crystal  symmetry  case  functional  remark  defect formation enthalpy ΔH_f [eV]
Sr2PtZn3Ga4  P-4m2  neutral Ga vacancy (site 1 of 3), 30-atom cell, from the pure elements  HSE06  doubtful: it includes the strain energy of another functional's geometry  0.89